First-principles data

crystal	space group	functional	result
rhombohedral In$_{6}$GaP$_{7}$	No. 146	r2SCAN	formation energy -0.39 eV per atom
trigonal CdZn$_{2}$S$_{3}$	No. 156	PBEsol	lowest optical phonon at the zone centre (negative if imaginary) 46.97 cm⁻¹; mean electronic relative permittivity 6.240; long-wavelength refractive index (mean over directions) 2.498